Relaxed structures from a DFT study of a Si vacancy near the interface of SiO2 on 4H-SiC(11-20)

They can include metastable forms and reference structures, such as a clean host or a free molecule. Learned potentials proposed many of the starting structures, and made any amorphous part.

A periodic cell (C160H8O114Si211, charge -2, net moment 2 μB), relaxed in HSE06:
493
Lattice="10.6618 10.0772 0 -10.6618 10.0772 0 0.455 0.5969 26.1351" pbc="T T T"
C -2.556 12.192 0.538
C 8.105 12.192 0.542
C -4.245 9.519 0.622
C 6.416 9.52 0.62
Si -7.861 10.228 0.638
Si 2.801 10.227 0.636
C -7.836 12.152 0.596
C 2.827 12.152 0.595
Si 4.573 5.186 0.74
C -6.11 7.076 0.667
C 4.551 7.075 0.667
Si -4.317 7.62 0.679
Si 6.344 7.62 0.677
Si -2.543 10.286 0.733
Si 8.118 10.286 0.733
Si 4.573 15.265 0.74
Si 1.025 2.634 0.784
C 0.936 4.53 0.794
C -4.324 4.596 0.838
Si -0.738 5.351 0.809
C -0.611 7.22 0.752
C -9.583 9.514 0.761
C 1.079 9.512 0.759
Si 1.025 12.712 0.781
Si -4.331 12.803 0.781
Si 6.332 12.803 0.787
C 0.937 14.608 0.791
C -4.324 14.673 0.834
Si -0.739 15.429 0.805
C -0.61 17.299 0.75
Si 1.176 7.669 0.906
Si 1.176 17.747 0.906
Si 0.129 0.169 2.238
Si -1.64 2.727 2.155
C -3.389 7.106 2.231
C 7.273 7.108 2.227
Si -1.613 7.77 2.248
C -6.987 9.615 2.204
C 3.674 9.614 2.202
C -1.645 9.657 2.239
C 9.017 9.657 2.239
Si -5.211 10.224 2.174
Si 0.128 10.246 2.236
Si 5.449 10.223 2.171
Si -6.963 12.742 2.2
Si 3.698 12.743 2.197
Si -1.64 12.805 2.151
Si -1.613 17.848 2.247
C 0.12 2.053 2.271
C 3.686 4.549 2.252
C -1.633 4.618 2.284
Si -3.41 5.224 2.328
Si 1.914 5.158 2.306
Si -6.941 7.712 2.262
Si 3.721 7.71 2.263
C -5.199 12.111 2.258
C 0.121 12.13 2.266
C 5.461 12.111 2.265
C 3.686 14.627 2.251
C -1.632 14.697 2.279
Si 1.913 15.237 2.303
Si -3.41 15.301 2.325
C 1.986 7.029 2.382
C 1.987 17.108 2.382
C -4.304 9.615 3.73
C 6.357 9.615 3.727
C -7.867 12.135 3.747
C 2.794 12.134 3.742
C -2.526 12.164 3.72
C 8.132 12.163 3.725
Si 1.014 2.677 3.807
C -4.312 4.569 3.822
C 1.018 4.559 3.828
Si -0.748 5.211 3.822
Si 4.581 5.196 3.797
C -6.046 7.098 3.78
C -0.743 7.112 3.789
C 4.615 7.097 3.78
Si -4.28 7.732 3.777
Si 1.039 7.717 3.836
Si 6.382 7.73 3.774
C -9.632 9.608 3.77
C 1.029 9.607 3.768
Si -7.858 10.244 3.763
Si 2.801 10.241 3.757
Si -2.534 10.272 3.77
Si 8.127 10.27 3.77
Si -4.309 12.759 3.786
Si 1.013 12.755 3.802
Si 6.351 12.757 3.792
C -4.31 14.649 3.817
C 1.019 14.637 3.824
Si -0.749 15.29 3.819
Si 4.58 15.276 3.794
C -0.742 17.192 3.787
Si 1.039 17.796 3.835
Si 0.134 0.167 5.319
C 0.124 2.056 5.328
Si -1.646 2.69 5.301
C -1.643 4.576 5.336
C 3.69 4.572 5.323
Si -3.417 5.204 5.346
C -3.405 7.098 5.311
C 7.258 7.106 5.305
Si -6.958 7.725 5.318
Si -1.637 7.732 5.325
Si 3.704 7.719 5.32
C -6.97 9.613 5.297
C -1.648 9.623 5.301
C 3.689 9.61 5.292
C 9.014 9.624 5.302
Si -5.193 10.248 5.3
Si 0.132 10.243 5.316
Si 5.463 10.243 5.29
C -5.192 12.139 5.303
C 0.13 12.133 5.323
C 5.463 12.136 5.315
Si -6.972 12.757 5.309
Si -1.644 12.77 5.298
Si 3.686 12.758 5.297
C 3.689 14.648 5.319
C -1.641 14.658 5.332
Si -3.419 15.286 5.347
Si 1.916 15.28 5.347
Si -1.636 17.81 5.324
Si 1.918 5.199 5.352
C 1.925 7.096 5.352
C 1.928 17.175 5.351
C -6.074 7.094 6.843
C 4.589 7.1 6.843
Si -4.299 7.723 6.849
Si 6.366 7.728 6.847
C -4.306 9.601 6.83
C 1.02 9.613 6.849
C 6.349 9.619 6.826
Si -2.537 10.248 6.849
Si 2.797 10.242 6.84
Si 8.126 10.247 6.846
C -7.879 12.139 6.834
C -2.532 12.142 6.828
C 2.798 12.137 6.827
C 8.124 12.141 6.837
C -0.74 17.185 6.848
Si 1.016 2.684 6.871
C -4.309 4.57 6.868
C 1.022 4.573 6.875
Si -0.748 5.206 6.869
Si 4.587 5.199 6.869
C -0.746 7.1 6.852
Si 1.029 7.724 6.876
C -9.639 9.614 6.851
Si -7.859 10.247 6.85
Si -4.302 12.778 6.863
Si 1.022 12.762 6.863
Si 6.348 12.759 6.86
C -4.303 14.66 6.86
C 1.026 14.65 6.868
Si -0.751 15.288 6.869
Si 4.58 15.28 6.86
Si 1.032 17.804 6.875
C -5.294 12.07 8.223
C 0.125 2.064 8.408
Si -1.647 2.685 8.389
C -1.641 4.573 8.392
C 3.689 4.574 8.391
Si -3.415 5.204 8.401
Si 1.925 5.203 8.412
C -3.411 7.094 8.38
C 1.917 7.101 8.398
C 7.266 7.119 8.354
Si -6.969 7.72 8.381
Si -1.638 7.725 8.388
Si 3.696 7.719 8.384
C -6.981 9.596 8.378
C -1.65 9.605 8.374
C 3.682 9.613 8.371
C 9.018 9.622 8.377
Si -5.2 10.24 8.389
Si 5.459 10.237 8.38
Si 0.119 10.25 8.392
C 0.135 12.143 8.39
C 5.456 12.134 8.39
Si -6.979 12.768 8.399
Si -1.656 12.781 8.378
Si 3.678 12.757 8.376
C 3.689 14.645 8.388
C -1.636 14.662 8.382
Si -3.429 15.276 8.424
Si 1.912 15.278 8.408
C 1.919 17.172 8.398
Si -1.639 17.808 8.383
Si 0.131 20.326 8.395
C -4.304 4.567 9.932
C 1.029 4.573 9.943
Si -0.741 5.204 9.923
Si 4.632 5.169 9.928
C -6.069 7.087 9.896
C -0.74 7.098 9.917
C 4.576 7.098 9.895
Si -4.298 7.734 9.915
Si 1.031 7.727 9.933
Si 6.367 7.687 9.909
C -9.649 9.618 9.928
C -4.323 9.616 9.923
C 1.008 9.62 9.928
C 6.345 9.603 9.911
Si -7.863 10.239 9.922
Si -2.554 10.245 9.918
Si 2.786 10.238 9.914
Si 8.118 10.239 9.915
C -7.876 12.128 9.912
C -2.36 12.077 9.912
C 2.782 12.131 9.898
C 8.114 12.137 9.919
Si 6.341 12.757 9.935
C 1.026 14.648 9.94
C -4.287 14.774 9.911
Si -0.756 15.28 9.921
Si 4.584 15.277 9.926
C -0.741 17.18 9.915
Si 1.028 17.804 9.932
Si 1.024 2.684 9.958
Si 1.001 12.761 9.95
C -3.381 7.093 11.436
Si -6.962 7.712 11.422
Si 3.704 7.705 11.417
C -6.99 9.58 11.446
C 3.673 9.601 11.45
C 9.008 9.622 11.446
Si 5.44 10.241 11.444
Si 3.663 12.751 11.428
Si -3.428 15.255 11.423
C 0.101 2.079 11.509
Si -1.663 2.686 11.457
C -1.631 4.573 11.451
C 3.697 4.555 11.457
Si -3.406 5.203 11.46
Si 1.945 5.199 11.475
C 1.926 7.099 11.457
C 7.291 7.109 11.451
Si -1.615 7.731 11.455
C -1.658 9.607 11.45
Si -5.228 10.292 11.479
Si 0.107 10.26 11.469
C 5.439 12.137 11.473
C 0.109 12.159 11.519
Si -6.952 12.735 11.45
Si -1.686 12.775 11.467
C 3.693 14.632 11.456
C -1.629 14.658 11.452
Si 1.924 15.281 11.473
C 1.926 17.17 11.455
Si -1.617 17.809 11.455
Si 0.12 20.335 11.469
C -5.315 12.056 11.674
C -6.01 7.027 12.89
C 4.651 7.033 12.889
Si -4.273 7.735 12.946
Si 6.387 7.733 12.94
C -7.968 12.119 12.92
C 2.731 12.108 12.907
C -4.287 4.564 13.014
C 1.074 4.621 13.046
Si 4.605 5.146 12.987
Si -0.711 5.228 12.961
C -0.71 7.107 12.996
Si 1.072 7.74 13.002
C -4.344 9.599 12.986
C 0.995 9.617 13.003
C 6.3 9.629 12.98
Si -7.889 10.246 12.971
Si -2.586 10.223 12.976
Si 2.761 10.228 12.98
Si 8.079 10.221 12.973
C -2.583 12.117 12.999
C 8.075 12.12 12.987
Si -4.36 12.748 13.023
Si 6.323 12.758 13.028
C -4.283 14.644 13.007
C 1.079 14.696 13.046
Si 4.595 15.234 12.996
Si -0.72 15.305 12.956
C -0.705 17.188 12.997
Si 1.072 17.822 13.001
C 0.999 19.696 13.002
Si 1.002 2.723 13.067
Si 1.012 12.798 13.059
Si -1.7 2.728 14.434
Si -6.799 7.69 14.379
Si 3.86 7.677 14.38
Si -7.089 12.666 14.42
Si 3.564 12.669 14.423
Si -1.693 12.804 14.431
C -1.63 4.607 14.469
Si -3.379 5.299 14.489
C -3.4 7.152 14.498
C 2.075 7.206 14.525
C 7.259 7.157 14.497
Si -1.643 7.701 14.514
C -6.942 9.528 14.467
C 3.712 9.521 14.476
C -1.674 9.554 14.459
C 8.983 9.553 14.454
Si -5.212 10.241 14.549
Si 0.03 10.217 14.501
Si 10.692 10.217 14.494
C -1.628 14.687 14.47
Si -3.389 15.368 14.471
C 2.079 17.287 14.522
Si -1.645 17.774 14.511
C 0.033 2.036 14.59
C 3.724 4.499 14.583
Si 1.997 5.32 14.586
Si 5.441 10.219 14.561
C -5.296 12.139 14.608
C 0.058 12.116 14.592
C 5.35 12.116 14.557
C 3.72 14.572 14.58
Si 1.988 15.408 14.583
H -2.171 9.931 15.36
H 8.488 9.931 15.355
H -7.795 12.182 15.625
H 2.873 12.161 15.624
O -5.904 7.269 15.722
O 4.755 7.274 15.726
O 0.96 5.061 15.817
O -0.962 6.923 15.841
O -7.603 9.486 15.778
O -4.47 9.473 15.82
O 3.055 9.483 15.785
O 6.196 9.47 15.821
O -4.236 15.071 15.841
O 0.96 15.145 15.815
O -0.965 17.004 15.842
O 0.558 19.545 15.849
O -4.234 5.001 15.852
Si -0.645 5.317 15.894
Si 1.785 8.412 15.94
O 0.561 9.467 15.855
O -5.228 12.754 15.936
O 5.466 12.765 15.856
Si -0.649 15.396 15.891
Si 1.788 18.497 15.935
O 0.315 2.434 15.979
Si -4.373 7.836 15.951
Si 6.291 7.823 15.952
O -2.202 12.423 15.966
O 8.434 12.431 15.964
O 0.341 12.514 15.981
Si -5.68 14.347 15.984
Si 4.985 14.354 15.969
Si -0.99 2.822 16.925
Si -0.97 12.9 16.924
O -1.062 4.438 17.206
O -1.05 14.516 17.207
O 1.667 7.631 17.345
O 1.671 17.716 17.34
O 4.361 4.637 17.427
O -3.74 7.51 17.423
O 6.923 7.508 17.425
O 4.361 14.669 17.417
O -0.989 2.096 18.336
O -0.966 12.175 18.337
Si 1.717 7.806 18.939
Si -3.512 8.133 18.905
Si 7.148 8.132 18.908
Si 1.718 17.888 18.934
O -2.072 8.885 18.985
O 8.589 8.884 18.986
Si -6.115 14.372 18.977
Si 4.548 14.359 18.976
O 3.289 8.05 19.241
O -7.374 8.056 19.242
O -4.818 9.061 19.163
O 5.842 9.061 19.162
O 0.611 8.921 19.349
O -6.657 12.904 19.291
O 4.011 12.893 19.302
O 0.61 19 19.347
O -4.557 14.419 19.378
O 6.106 14.415 19.374
O 3.703 10.443 19.631
O -6.955 10.45 19.627
O 1.387 6.486 19.829
O 1.388 16.565 19.821
Si -1.347 2.136 19.901
O 3.729 5.326 19.889
Si -6.268 9.04 19.865
Si 4.393 9.033 19.866
Si -1.341 12.215 19.897
O 3.726 15.402 19.869
Si -0.84 9.226 19.999
Si -0.841 19.302 19.999
O -3.472 7.087 20.132
O 7.187 7.089 20.136
O -2.888 12.562 20.143
O 7.768 12.558 20.153
O 1.721 2.017 20.268
Si -7.352 11.842 20.252
Si 3.308 11.833 20.26
O 1.722 12.092 20.269
O -0.981 10.76 20.447
O 9.68 10.758 20.448
O -0.491 3.216 20.736
O -0.489 13.296 20.737
Si -3.786 13.792 20.651
Si 6.871 13.791 20.654
Si 2.456 5.723 20.785
Si 2.458 15.801 20.775
Si 0.991 3.002 21.317
O -2.933 4.887 21.336
Si 0.993 13.081 21.316
O -2.928 14.965 21.335
O 1.734 4.429 21.408
O -0.933 8.442 21.4
O -6.083 8.675 21.428
O 4.581 8.668 21.428
O 1.741 14.506 21.4
O -0.933 18.517 21.4
Si -3.492 6.375 21.579
Si -3.492 16.45 21.582
O -6.923 11.875 21.806
O 3.736 11.865 21.813
O -4.832 13.325 21.767
O 5.818 13.328 21.764
O 3.014 6.627 22.013
O 3.018 16.704 22.002
O -5.008 6.391 22.158
O 5.654 6.386 22.162
Si -6.262 7.387 22.386
Si 4.4 7.383 22.39
O -2.554 7.029 22.718
Si -5.648 12.298 22.682
Si 5.012 12.297 22.684
O -2.554 17.107 22.72
O 1.016 2.329 22.798
Si -1.672 8.374 22.826
O 1.02 12.409 22.796
Si -1.671 18.451 22.826
O -4.75 11.019 23.016
O 5.916 11.021 23.014
O -2.668 9.594 23.151
O 7.997 9.596 23.15
O -6.274 7.89 23.916
O 4.391 7.89 23.918
O -0.533 8.287 23.979
Si -3.46 10.752 23.952
Si 7.205 10.752 23.952
O -2.571 12.109 23.959
O 8.092 12.11 23.961
O -6.128 12.992 24.045
O 4.536 12.993 24.047
O -0.532 18.367 23.978
O -0.615 3.777 24.077
O -0.615 13.853 24.076
Si 0.865 3.144 24.184
Si 0.866 13.223 24.182
O 2.229 4.027 24.365
O 2.231 14.106 24.363
O -3.06 4.561 24.466
O -3.058 14.639 24.462
Si -2.007 3.308 24.783
Si -2.008 13.384 24.78
Si 3.643 3.666 25.145
Si 3.643 13.744 25.144
Si -6.703 8.346 25.395
Si 3.958 8.345 25.396
Si -0.361 8.977 25.425
O -4.175 10.475 25.405
O 6.488 10.476 25.404
Si -0.36 19.055 25.425
Si -2.889 5.789 25.538
O -3.212 7.407 25.486
O 7.449 7.408 25.483
O -6.791 9.982 25.499
O 3.871 9.982 25.497
O -1.515 10.108 25.545
O 9.147 10.11 25.545
Si -2.889 15.867 25.535
O 0.77 2.454 25.647
O 4.323 5.09 25.553
O 0.964 9.952 25.552
O 0.773 12.53 25.644
O 4.325 15.168 25.553
O 0.964 20.031 25.553
O -1.282 5.643 25.708
O 2.471 7.743 25.72
H -4.639 12.974 25.741
O -1.281 15.724 25.704
O 2.471 17.821 25.719
H 6.019 12.97 25.751
H 1.915 5.527 26.06
H 1.916 15.605 26.057

A periodic cell (C160H8O114Si211, charge -3, net moment 1 μB), relaxed in HSE06:
493
Lattice="10.6618 10.0772 0 -10.6618 10.0772 0 0.455 0.5969 26.1351" pbc="T T T"
C -2.555 12.191 0.534
C 8.104 12.191 0.542
C -4.245 9.517 0.621
C 6.416 9.519 0.622
Si -7.861 10.227 0.641
Si 2.8 10.225 0.639
C -7.838 12.151 0.593
C 2.826 12.151 0.596
Si 4.573 5.184 0.742
C -6.111 7.074 0.668
C 4.551 7.074 0.668
Si -4.317 7.619 0.68
Si 6.345 7.619 0.679
Si -2.544 10.285 0.733
Si 8.118 10.284 0.736
Si 4.572 15.264 0.743
Si 1.023 2.632 0.785
C 0.935 4.528 0.795
C -4.326 4.593 0.84
Si -0.739 5.348 0.812
C -0.611 7.218 0.751
C -9.583 9.512 0.762
C 1.079 9.51 0.76
Si 1.024 12.711 0.785
Si -4.332 12.803 0.772
Si 6.33 12.801 0.789
C 0.936 14.607 0.792
C -4.323 14.673 0.831
Si -0.739 15.428 0.809
C -0.611 17.298 0.751
Si 1.175 7.666 0.908
Si 1.175 17.746 0.909
Si 0.129 0.168 2.242
Si -1.641 2.725 2.158
C -3.389 7.104 2.23
C 7.273 7.107 2.227
C -6.987 9.614 2.204
C 3.674 9.612 2.202
C -1.645 9.654 2.236
C 9.016 9.656 2.24
Si -5.211 10.223 2.174
Si 0.127 10.244 2.238
Si 5.448 10.221 2.174
C -5.2 12.11 2.241
Si -6.964 12.739 2.2
Si 3.697 12.741 2.2
Si -1.641 12.803 2.153
C 0.118 2.051 2.269
C 3.686 4.547 2.251
C -1.634 4.616 2.284
Si -3.411 5.222 2.331
Si 1.914 5.155 2.308
Si -6.941 7.712 2.266
Si 3.721 7.707 2.266
Si -1.614 7.768 2.25
C 0.121 12.128 2.266
C 5.459 12.109 2.265
C 3.684 14.625 2.252
C -1.633 14.695 2.279
Si 1.912 15.236 2.306
Si -3.411 15.3 2.328
Si -1.614 17.845 2.251
C 1.985 7.027 2.382
C 1.986 17.106 2.382
C -4.305 9.613 3.727
C 6.356 9.612 3.727
C -7.869 12.133 3.742
C 2.793 12.132 3.742
C -2.527 12.162 3.713
C 8.128 12.161 3.724
Si 1.014 2.674 3.81
C -4.314 4.566 3.822
C 1.017 4.556 3.828
Si -0.748 5.208 3.824
Si 4.581 5.191 3.801
C -6.047 7.096 3.78
C -0.743 7.109 3.788
C 4.614 7.094 3.78
Si -4.281 7.733 3.779
Si 1.038 7.714 3.838
Si 6.381 7.725 3.778
C -9.632 9.606 3.771
C 1.029 9.604 3.767
Si -7.856 10.244 3.768
Si 2.8 10.239 3.76
Si -2.537 10.27 3.771
Si 8.126 10.268 3.773
Si -4.313 12.756 3.777
Si 1.011 12.753 3.805
Si 6.348 12.755 3.793
C -4.31 14.648 3.814
C 1.017 14.635 3.825
Si -0.752 15.286 3.823
Si 4.579 15.276 3.797
C -0.743 17.189 3.787
Si 1.038 17.795 3.839
Si 0.134 0.165 5.323
C 0.116 2.054 5.324
Si -1.648 2.688 5.301
C -1.645 4.573 5.336
C 3.69 4.569 5.323
Si -3.418 5.203 5.347
C -3.405 7.092 5.309
C 7.257 7.1 5.306
Si -6.958 7.728 5.322
Si -1.639 7.731 5.326
Si 3.704 7.715 5.324
C -6.968 9.612 5.299
C -1.647 9.62 5.297
C 3.688 9.608 5.292
C 9.013 9.621 5.302
Si 0.129 10.241 5.317
Si 5.461 10.24 5.293
Si -5.191 10.257 5.307
C -5.188 12.141 5.275
C 0.128 12.131 5.321
C 5.461 12.133 5.315
Si -6.968 12.75 5.314
Si -1.653 12.764 5.301
Si 3.684 12.757 5.299
C 3.688 14.646 5.32
C -1.643 14.654 5.332
Si -1.639 17.805 5.327
Si 1.921 5.194 5.355
C 1.925 7.093 5.352
Si -3.426 15.274 5.358
Si 1.914 15.279 5.35
C 1.928 17.173 5.351
C -6.074 7.092 6.843
C 4.589 7.097 6.844
Si -4.299 7.727 6.85
C -4.3 9.592 6.826
C 1.018 9.61 6.848
C 6.348 9.617 6.826
Si -2.544 10.246 6.848
Si 2.795 10.24 6.841
Si 8.125 10.244 6.848
C -7.896 12.142 6.828
C -2.538 12.136 6.821
C 2.796 12.135 6.826
C 8.123 12.139 6.837
C -0.74 17.181 6.849
Si 1.017 2.682 6.867
C -4.31 4.567 6.868
C 1.02 4.572 6.875
Si -0.747 5.204 6.87
Si 4.59 5.19 6.877
C -0.747 7.098 6.851
Si 1.029 7.72 6.878
Si 6.366 7.723 6.85
C -9.638 9.613 6.851
Si -7.853 10.256 6.857
Si -4.34 12.742 6.892
Si 1.017 12.759 6.863
Si 6.347 12.757 6.861
C -4.306 14.647 6.865
C 1.023 14.647 6.868
Si -0.757 15.284 6.872
Si 4.579 15.28 6.862
Si 1.031 17.804 6.877
C -5.278 12.059 8.232
C 0.125 2.064 8.406
Si -1.645 2.683 8.389
C -1.642 4.571 8.392
C 3.695 4.564 8.392
Si -3.415 5.204 8.401
Si 1.937 5.193 8.412
C -3.412 7.091 8.379
C 1.917 7.097 8.397
C 7.267 7.117 8.351
Si -6.969 7.725 8.382
Si -1.641 7.724 8.387
Si 3.695 7.716 8.385
C -6.982 9.589 8.38
C -1.651 9.6 8.372
C 3.68 9.612 8.37
C 9.019 9.621 8.377
Si 0.114 10.248 8.391
Si 5.459 10.232 8.381
Si -5.205 10.289 8.372
C 0.131 12.141 8.389
C 5.454 12.132 8.391
Si -6.922 12.736 8.385
Si -1.669 12.775 8.371
Si 3.677 12.755 8.376
C 3.687 14.643 8.388
C -1.64 14.658 8.385
Si -3.441 15.266 8.436
Si 1.909 15.277 8.408
C 1.918 17.169 8.398
Si -1.642 17.805 8.384
Si 0.133 20.326 8.395
C -4.305 4.565 9.931
C 1.032 4.571 9.942
Si -0.737 5.202 9.921
Si 4.642 5.164 9.928
C -6.07 7.084 9.896
C -0.74 7.095 9.916
C 4.569 7.101 9.896
Si -4.301 7.741 9.913
Si 1.031 7.724 9.93
Si 6.367 7.67 9.912
C -9.648 9.618 9.928
C -4.328 9.611 9.917
C 1.007 9.619 9.927
C 6.345 9.598 9.912
Si -7.856 10.24 9.917
Si -2.565 10.239 9.913
Si 2.784 10.237 9.913
Si 8.117 10.236 9.914
C -7.867 12.126 9.907
C -2.349 12.067 9.914
C 2.779 12.13 9.898
C 8.113 12.135 9.918
Si 0.997 12.76 9.949
Si 6.341 12.756 9.934
C 1.023 14.647 9.94
C -4.283 14.804 9.934
Si -0.761 15.278 9.921
Si 4.583 15.277 9.924
C -0.742 17.179 9.917
Si 1.027 17.805 9.93
Si 1.037 2.681 9.953
C -1.63 4.572 11.449
C -3.381 7.089 11.434
Si -6.96 7.715 11.418
Si 3.704 7.705 11.414
C -6.987 9.58 11.446
C -1.658 9.606 11.449
C 9.012 9.627 11.446
Si 5.44 10.239 11.442
Si -6.944 12.734 11.445
Si 3.662 12.75 11.426
Si -3.431 15.267 11.427
C 0.104 2.08 11.507
Si -1.659 2.685 11.453
C 3.699 4.556 11.46
Si -3.405 5.203 11.457
Si 1.949 5.197 11.473
C 1.926 7.099 11.458
C 7.298 7.122 11.465
Si -1.616 7.731 11.452
C 3.672 9.602 11.451
Si -5.221 10.297 11.473
Si 0.104 10.26 11.467
C 5.438 12.136 11.473
C 0.107 12.159 11.52
Si -1.692 12.778 11.468
C 3.692 14.631 11.456
C -1.629 14.66 11.457
Si 1.923 15.282 11.471
C 1.927 17.171 11.454
Si -1.616 17.814 11.457
Si 0.124 20.338 11.466
C -5.318 12.052 11.711
C -6.009 7.028 12.888
C 4.653 7.037 12.889
Si -4.271 7.737 12.941
Si 6.389 7.738 12.943
C -7.968 12.123 12.92
C 2.73 12.109 12.907
C -4.286 4.564 13.013
C 1.074 4.623 13.046
Si 4.607 5.148 12.986
Si -0.71 5.228 12.957
C -0.71 7.107 12.995
Si 1.071 7.74 12.999
C -4.34 9.598 12.986
C 0.995 9.618 13.002
C 6.3 9.633 12.983
Si -2.587 10.224 12.972
Si 2.761 10.229 12.978
Si 8.08 10.223 12.971
Si -7.884 10.251 12.966
C -2.582 12.118 13.005
C 8.075 12.121 12.985
Si -4.361 12.753 13.035
Si 6.323 12.759 13.025
C -4.281 14.65 13.017
C 1.079 14.698 13.047
Si 4.596 15.235 12.992
Si -0.72 15.307 12.955
C -0.702 17.191 13
Si 1.074 17.826 12.998
C 1.002 19.699 13.001
Si 1.004 2.724 13.064
Si 1.011 12.799 13.057
Si -1.7 2.729 14.43
Si -6.796 7.694 14.375
Si 3.861 7.679 14.377
Si -7.086 12.668 14.417
Si 3.564 12.671 14.421
Si -1.692 12.806 14.432
C -1.63 4.609 14.467
Si -3.379 5.3 14.486
C -3.399 7.153 14.497
C 2.075 7.207 14.525
C 7.26 7.161 14.503
Si -1.643 7.702 14.51
C -6.939 9.531 14.464
C 3.712 9.523 14.477
C -1.673 9.555 14.458
C 8.985 9.556 14.453
Si -5.209 10.249 14.543
Si 0.03 10.219 14.499
Si 10.694 10.218 14.49
C -1.627 14.69 14.473
Si -3.391 15.372 14.476
C 2.082 17.29 14.52
Si -1.644 17.777 14.511
C 0.031 2.038 14.589
C 3.725 4.503 14.585
Si 1.998 5.32 14.583
Si 5.44 10.222 14.561
C -5.292 12.148 14.624
C 0.06 12.118 14.592
C 5.349 12.118 14.557
C 3.721 14.574 14.579
Si 1.989 15.411 14.58
H -2.171 9.932 15.358
H 8.489 9.935 15.354
H -7.797 12.19 15.623
H 2.874 12.163 15.623
O -5.904 7.271 15.721
O 4.754 7.279 15.728
O 0.96 5.063 15.817
O -0.962 6.924 15.84
O -7.601 9.491 15.777
O -4.47 9.476 15.819
O 3.054 9.486 15.786
O 6.194 9.475 15.824
O -4.236 15.072 15.848
O 0.963 15.151 15.816
O -0.963 17.008 15.846
O 0.559 19.548 15.848
O -4.233 5.003 15.851
Si -0.644 5.319 15.889
Si -4.373 7.84 15.945
Si 1.784 8.414 15.935
O 0.561 9.469 15.856
O 5.466 12.768 15.856
Si -0.647 15.4 15.89
Si 1.791 18.502 15.929
O 0.311 2.434 15.982
Si 6.29 7.828 15.95
O -2.196 12.426 15.971
O 8.429 12.435 15.961
O 0.348 12.517 15.981
O -5.238 12.755 15.96
Si -5.682 14.35 15.986
Si 4.986 14.356 15.964
Si -0.995 2.826 16.921
Si -0.961 12.905 16.922
O -1.063 4.442 17.205
O -1.042 14.52 17.21
O 1.667 7.636 17.344
O 1.676 17.722 17.338
O 4.358 4.653 17.429
O -3.742 7.514 17.421
O 6.918 7.515 17.428
O 4.365 14.671 17.417
O -1.006 2.102 18.335
O -0.952 12.181 18.338
Si 1.719 7.808 18.936
Si -3.511 8.134 18.902
Si 7.147 8.136 18.908
Si 1.722 17.888 18.93
O -2.069 8.884 18.985
O 8.59 8.886 18.989
Si -6.116 14.376 18.974
Si 4.552 14.356 18.973
O 3.292 8.046 19.241
O -7.37 8.056 19.244
O -4.814 9.065 19.169
O 5.844 9.069 19.168
O -6.657 12.906 19.285
O 4.012 12.891 19.3
O 0.613 18.997 19.35
O 0.615 8.925 19.352
O -4.558 14.422 19.378
O 6.11 14.406 19.374
O 3.696 10.44 19.628
O -6.955 10.452 19.626
O 1.388 6.489 19.827
O 1.394 16.562 19.813
Si -1.349 2.136 19.902
O 3.729 5.323 19.897
Si -6.266 9.043 19.866
Si 4.393 9.034 19.866
Si -1.336 12.219 19.894
O 3.734 15.398 19.872
Si -0.837 9.228 19.998
Si -0.837 19.302 20
O -3.471 7.085 20.127
O 7.184 7.093 20.137
O -2.884 12.569 20.135
Si -7.35 11.846 20.248
O 7.766 12.55 20.173
O 1.724 2.023 20.267
Si 3.309 11.832 20.258
O 1.723 12.094 20.27
O -0.983 10.762 20.444
O 9.689 10.76 20.445
Si -3.784 13.794 20.648
O -0.49 3.218 20.733
O -0.487 13.297 20.742
Si 6.87 13.789 20.66
Si 2.454 5.726 20.787
Si 2.463 15.801 20.771
Si 0.991 3.005 21.317
O -2.934 4.888 21.337
Si 0.996 13.083 21.318
O -2.928 14.969 21.332
O 1.728 4.434 21.409
O -0.929 8.447 21.401
O -6.084 8.681 21.43
O 4.579 8.67 21.429
O 1.743 14.508 21.399
O -0.931 18.519 21.402
Si -3.491 6.377 21.576
Si -3.494 16.453 21.582
O -6.919 11.879 21.801
O 3.74 11.86 21.81
O -4.825 13.322 21.766
O 5.812 13.335 21.77
O 3.012 6.63 22.014
O 3.02 16.707 21.997
O -5.007 6.396 22.155
O 5.652 6.387 22.161
Si -6.262 7.391 22.387
Si 4.398 7.385 22.392
O -2.552 7.032 22.713
Si -5.646 12.3 22.681
Si 5.011 12.296 22.686
O -2.556 17.111 22.718
O 1.016 2.33 22.797
Si -1.67 8.377 22.826
O 1.025 12.41 22.798
Si -1.67 18.453 22.828
O -4.75 11.02 23.016
O 5.92 11.024 23.013
O -2.668 9.597 23.147
O 7.998 9.599 23.148
O -6.277 7.89 23.917
O 4.391 7.892 23.919
O -0.533 8.288 23.978
Si -3.458 10.753 23.953
Si 7.207 10.754 23.955
O -2.571 12.111 23.954
O 8.094 12.111 23.961
O -6.132 12.997 24.039
O 4.529 12.986 24.049
O -0.532 18.367 23.98
O -0.616 3.777 24.075
O -0.614 13.852 24.072
Si 0.864 3.146 24.184
Si 0.867 13.224 24.184
O 2.229 4.029 24.362
O 2.232 14.109 24.363
O -3.06 4.561 24.466
O -3.053 14.642 24.457
Si -2.007 3.308 24.788
Si -2.007 13.385 24.781
Si 3.641 3.666 25.146
Si 3.642 13.743 25.149
Si -6.704 8.345 25.399
Si 3.959 8.344 25.4
Si -0.362 8.976 25.427
O -4.174 10.474 25.403
O 6.488 10.476 25.404
Si -0.361 19.054 25.429
Si -2.891 5.787 25.542
O -3.214 7.404 25.484
O 7.45 7.409 25.481
O -6.792 9.981 25.498
O 3.871 9.982 25.497
O -1.517 10.108 25.541
O 9.145 10.108 25.545
Si -2.888 15.867 25.536
O 0.768 2.454 25.645
O 4.322 5.09 25.552
O 0.962 9.952 25.552
O 0.775 12.53 25.644
O 4.327 15.166 25.553
O 0.962 20.032 25.554
O -1.283 5.641 25.71
O 2.47 7.743 25.718
H -4.629 12.985 25.721
O -1.279 15.724 25.703
O 2.469 17.821 25.719
H 6.019 12.971 25.751
H 1.914 5.526 26.061
H 1.917 15.605 26.059
